First-principles data

Task: estimate the LAK on r2SCAN geometries result for MgZnO₂ in space group Pmc2₁ with 3.12% Zr substitution on the Mg sublattice, 6.6×10²⁰ cm⁻³ (non-SOC calculation, ordered alloy host at its undoped r2SCAN lattice constants, periodic neutral impurity array) (remark: not checked against measurements).
Answer: doping-induced shift of the lowest sublevel of the split valence band edge -0.049 eV, weight of the lowest split VBM level in the spectral function 29 %, shift caused by doping in the second lowest of the levels split from the top of the valence band 0.036 eV and spectral weight of the second-lowest VBM-derived level 54 %

Task: estimate the HSE06 on r2SCAN geometries result for an O atom (bonded to 1 In and 2 Ga; 3.51 Å from the defect) at an O vacancy (charge +2; the missing O was bonded to 4 In; nearest metals In at 2.2 Å, In at 2.4 Å, In at 2.6 Å, Ga at 2.7 Å and In at 2.8 Å) in amorphous In-Ga-Zn-O (In:Ga:Zn = 2:3:1) (remark: such values missed their lab check; a learned potential made the glass; the sign means little, as η is near 1).
Answer: NQCC C_Q for ¹⁷O 4.31 MHz

Q: What does harmonic transition-state theory on rev-vdW-DF2 give for (CH₃)₂NNH₂(ads) → CH₃N(CH₂)NH₂(ads) + H(ads) on Ru(0001) with 2.9 nm⁻² of preadsorbed trimethylenemethane (1.02 nm² cell, tmm: trimethylenemethane) (remark: this method missed its lab check on clean surfaces' barriers; the barrier may be too high, as the path starts above the reactants' lowest state; may be too fast, as any rise to the separated fragments isn't counted)?
A: The log10(k_f/s⁻¹) at 200 °C is 2.8, the log10(k_f/s⁻¹) at 300 °C is 4.4, the log10(k_f/s⁻¹) at 400 °C is 5.6 and the log10(reaction probability per collision from the gas) at 300 °C, site blocking by the layer ignored is -9.4.

Task: estimate the PBEsol + harmonic transition-state theory on rescaled r2SCAN geometries and vibrations result for Cl interstitial migration in RhSi (Pnma, No. 62) (in its stable configuration Cl displaces Si and occupies its site, along [010], where diffusion is fastest, HCl and H₂ partial pressures of 1 bar each, dilute limit assumed, compound formation neglected) (remark: not checked against measurements; the small cell strains the saddle, raising its energy; one hop wasn't confirmed by a DFT saddle, so a barrier may be higher).
Answer: log₁₀[Φ/(atoms m⁻¹ s⁻¹)] at 100 °C -76.0, log₁₀[Φ/(atoms m⁻¹ s⁻¹)] at 400 °C -34.5 and log₁₀[Φ/(atoms m⁻¹ s⁻¹)] at 800 °C -15.1

Q: What does r2SCAN + harmonic transition-state theory give for a Ge DB backed by three O atoms near the Ge(001)/GeO₂ interface (3.7 Å into the amorphous GeO2 from interface 2, total charge 0, reaction: Ge• + H2O → Ge-OH + H) (remark: one path at one site in one model; the released atom ends up bonded, not free; the reactants have a lower arrangement; only H's modes are counted; no tunnelling; not checked against measurements)?
A: The forward kinetic isotope effect, k_H/k_D, at 125 °C is 5.2 and the forward kinetic isotope effect, k_H/k_D, at 400 °C is 2.8.

Q: What does PBE0-D3(BJ)//ωB97X-D3(BJ) give for the pre-reactive complex for the oxidative addition reaction RuCl₂(CO)₂ + N₂H₄ → Ru(NH₂)₂Cl₂(CO)₂ in the gas phase (in the singlet electronic state) (remark: not checked against measurements)?
A: The H_rel (298 K, separated reactants as zero) is -164.8 kJ/mol.

Q: What does hybrid DFT (HSE06) give for a Si dangling bond (backed by three N) with added S near the interface of SiO2 on Si3N4 (6.8 Å into the amorphous Si3N4 from interface 1) (remark: one site in one model; the passivant also bonds to other atoms)?
A: The total spin magnetisation in charge state +1 is 0.00 μ_B, the closest-neighbor bond length of the S atom, to N, charge state +1 is 1.677 Å and the IAO-based partial atomic charge on S at total charge +1 is 0.19 e.

Q: What does r2SCAN on HSE06 geometries give for the point defect Al_Si in 4H-SiC (P6₃mc, No. 186) (4H polytype, charge 0, spin 1/2, on the hexagonal site of Si, about C1 symmetry, nucleus: C with 4 Si at 1.89 to 1.90 Å, 6.25 Å from the atom with the most spin) (remark: the cell is far too small for this state; sensitive to the k-mesh)?
A: The atomic spin population (Voronoi partitioning) is 0.039 electrons.

Q: What does DFT (r2SCAN) give for gallium impurity atoms dissolved in HfN (Fm3̄m, No. 225) (chemical potentials bounded by the elemental phases or spontaneous vacancy formation, competing compounds not considered) (remark: not checked against measurements; this route is in doubt)?
A: The equilibrium interstitial diffusion activation energy Q in the Hf-rich limit, measured from its lowest-energy site is 8.54 eV and the equilibrium interstitial diffusion activation energy Q in the N-rich limit, measured from its lowest-energy site is 9.00 eV.

Q: What does ωB97X-D3(BJ) give for the gas-phase abstraction Pt(CH3)2(cod) + NH2 → Pt(CH2)(CH3)(cod) + NH3 (cod: 1,5-cyclooctadiene)?
A: The Hirshfeld charge of Pt in the first product is 0.35 e, the newly formed N–H bond distance in product 2 is 1.01 Å, the MBO(N–H) for the new bond in the second product is 1.00 and the N Hirshfeld charge (product 2) is -0.33 e.

Q: What does DFT (r2SCAN) give for the recoil ejection of Hf from the surface of reconstructed, unterminated monoclinic HfO₂ (001) (kicked atom Hf (5 Hf-O bonds to the surface, height 0.92 Å below the highest atom), launched at 50° to the outward surface normal, azimuth random among open directions, cell area 1.06 nm², 0 K)?
A: The mean d_Hf-O to the surface prior to the kick is 2.05 Å, the Bader partial charge on the recoil hafnium atom before it is kicked is 2.56 e and the mean Bader charge ⟨q_O⟩ of its bonding partners before the recoil is -1.28 e.

Task: estimate the r2SCAN+rVV10 result for N_ad on free-standing ML GaSe (remark: the same atoms are lower as another defect; not checked against measurements).
Answer: binding energy of the free neutral atom to the sheet (positive if bound) 1.21 eV

Q: What does r2SCAN+rVV10 give for a free-standing (-111) film of 6 cation layers cut from monoclinic (P21/c) HfO2 (bare, doped with 1 Ta for Hf and 1 N for O per 44 Å² cell, dopants in the outermost cation layer) (remark: not checked against measurements)?
A: The mean change on doping in the bond vectors of cation layer 1, counted from the face near the dopants is 0.09 Å, the mean change on doping in the bond vectors of cation layer 2, counted from the face near the dopants is 0.05 Å, the mean change on doping in the bond vectors of cation layer 3, counted from the face near the dopants is 0.02 Å, the mean change on doping in the bond vectors of cation layer 4, counted from the face near the dopants is 0.01 Å, the mean change on doping in the bond vectors of cation layer 5, counted from the face near the dopants is 0.00 Å and the mean change on doping in the bond vectors of cation layer 6, counted from the face near the dopants is 0.00 Å.

Task: estimate the LAK on r2SCAN geometries result for an O atom (bonded to 2 In and 2 Zn at 2.05 to 2.19 Å) in In-Zn-O in the amorphous phase (In:Zn at. ratio 1:1) (quenched, defect-free, sample ID 7) (remark: such values missed their lab check; a learned potential made the glass).
Answer: NQCC C_Q for ¹⁷O -1.05 MHz

Q: What does RPBE//rev-vdW-DF2 give for cyclo[CH₂CHCHCHCHCHCHCH]_ad + O_ad → cyclo[CCHCH₂CHCHCHCHCH]_ad + OH_ad on the (100) surface of Rh?
A: The transition-state energy relative to the separately adsorbed reactants is 1.08 eV.

Task: estimate the detailed balance with unit sticking on r2SCAN+rVV10//rev-vdW-DF2 result for Cu(hfac)2 adsorbed on Al/Cu-terminated θ-CuAl2(101) (hfac: hexafluoroacetylacetonate) (remark: the same calculation in rev-vdW-DF2 missed its lab check on binding energies; a bond is so stretched that an adsorbate may be little more than its pieces; some starts fell apart, so it may be short-lived).
Answer: log10 of the thermal desorption rate constant k_des in s⁻¹ at 200 °C -25.1, log10 of the thermal desorption rate constant k_des in s⁻¹ at 300 °C -17.6 and log10 of the thermal desorption rate constant k_des in s⁻¹ at 400 °C -12.3

Q: What does detailed balance with unit sticking on rev-vdW-DF2 give for Al(N(CH3)2)2(acac) adsorbed on Al-terminated Ni2Al3(10-11) (acac: acetylacetonate) (remark: this method missed its lab check on binding energies)?
A: The log10 of the thermal desorption rate constant k_des in s⁻¹ at 200 °C is -15.5, the log10 of the thermal desorption rate constant k_des in s⁻¹ at 300 °C is -9.0 and the log10 of the thermal desorption rate constant k_des in s⁻¹ at 400 °C is -4.5.

Task: estimate the r2SCAN with half a core hole result for an O atom (of a hydroxyl; neighbours Zn at 1.99 Å (which has 4 O), Zn at 1.99 Å (4 O), Zn at 1.99 Å (4 O); H at 1.033 Å; 1.03 Å from the defect) at interstitial H (charge +1; as a hydroxyl; nearest metals Zn at 2.4 Å, Zn at 2.4 Å, Zn at 2.5 Å, Zn at 2.5 Å and In at 3.0 Å) in amorphous In-Zn oxide (In:Zn = 1:3) (1 eV broadening, energy scale calibrated to ZnO's measured peak) (remark: such values missed their lab check; a learned potential made the glass; includes a lasting rearrangement of the glass).
Answer: oxygen K-edge XAS onset (0.25 Mb cross-section threshold) 533.58 eV, center of gravity of the O K-edge absorption from 528 to 548 eV 540.43 eV, O K-edge XAS peak position (1st of 2 peaks) 537.2 eV and O K-edge XAS peak position (peak 2 of 2) 541.8 eV

Task: estimate the hybrid DFT (HSE06) result for a nearest-neighbor C_O–Y_Zr pair in HfZrO₄ (Pc, No. 7) (polar orthorhombic phase, Hf and Zr in alternate (001) planes, charge 0, spin 1/2, on the O site with 2 Hf and 1 Zr at a mean 2.11 Å, about C1 symmetry, nucleus: O with 1 C at 1.42 Å, 2 Hf at 2.10 to 2.88 Å and 1 Zr at 2.19 Å, 1.42 Å from the atom with the most spin) (remark: this charge is never the stable one).
Answer: ¹⁷O Fermi contact term -15.1 MHz, A_dip(¹⁷O) (A∥ = A_iso + 2A_dip) -23.0 MHz, ¹⁷O quadrupolar coupling constant C_Q -6.86 MHz, quadrupole asymmetry parameter 0.39, atomic spin population (Voronoi partitioning) 0.133 electrons and s-orbital spin population in the atom's PAW sphere 0.002 electrons

Task: estimate the PBEsol on HSE06 geometries result for the point defect Mn_Al in 2H-AlN (charge +2, spin 1, about C3v symmetry, nucleus: Al with 4 N at 1.86 to 1.98 Å, 3.15 Å from the atom with the most spin, mean of 6 alike).
Answer: e²qQ/h of ²⁷Al 8.28 MHz and atomic spin population (Voronoi partitioning) 0.008 electrons

Task: estimate the hybrid DFT (HSE06) result for Al on La's site next to Zr on La's site in hexagonal La2O3 (P-3m1) (in its lowest form at each charge) (remark: not checked against measurements).
Answer: change in charged-state formation energy at E_F = VBM, q = +1, hydrostatic ΔV/V = -1.5% -104 meV, change in charged-state formation energy at E_F = VBM, q = +1, hydrostatic ΔV/V = +1.5% 73 meV, E_form(ε_biax = -2%) − E_form(ε_biax = 0), (001) plane, q = +1, E_F = E_V -816 meV, E_form(ε_biax = +2%) − E_form(ε_biax = 0), (001) plane, q = +1, E_F = E_V 645 meV, formation enthalpy change of the defect in charge state +1 with uniaxial loading along [100] to -1% strain, preferred orientation, Fermi energy at the valence-band edge -42 meV and formation enthalpy change of the defect in charge state +1 with uniaxial loading along [100] to +1% strain, preferred orientation, Fermi energy at the valence-band edge 58 meV

Task: estimate the r2SCAN+rVV10 result for wurtzite ZnS with Ca on 33.3% of the cation sites (stress-free, one quasi-random Zn32Ca16S48 cell, single domain) (remark: not checked against measurements).
Answer: effective d33,f of a film clamped by its substrate, along c 18.14 pm/V

Q: What does harmonic transition-state theory on RPBE//rev-vdW-DF2 give for the dissociation of adsorbed CH₃OH into adsorbed CH₂OH and H on N(CH₃)₂-precovered Mo(321) (3.6 N(CH₃)₂ per nm²) (supercell area of 1.11 nm²) (remark: the reactant is unbound in this method, so this means little)?
A: The log10(k_f/s⁻¹) at 200 °C is 3.8, the log10(k_f/s⁻¹) at 300 °C is 5.3 and the log10(k_f/s⁻¹) at 400 °C is 6.4.

Task: estimate the RPBE//r2SCAN+rVV10 result for the reaction O-H* + SiH(NMe2)3 → O-SiH(NMe2)2* + HNMe2 (first ligand exchange) on hydroxylated wurtzite ZnO(0001) (5.6 bridging OH nm⁻²) (1.08 nm² supercell) (remark: not checked against measurements; a more strongly bound state lies off this path; the polar slab has an unscreened field).
Answer: adsorption energy before reaction (negative if bound) 1.04 eV